DFT results

reaction Rh(MeCp)(chd)* → Rh(chd)* + (MeCp)* on Rh(111) precovered with 7.6 CO per nm², 1.57 nm² cell, chd: 1,3-cyclohexadiene by r2SCAN+rVV10//rev-vdW-DF2 (remark: the same calculation in rev-vdW-DF2 missed its lab check on clean surfaces' barriers; the saddle is mainly another motion than the bond's breaking; the slab's lower magnetic state isn't used) → activation barrier from the adsorbed reactant 0.32 eV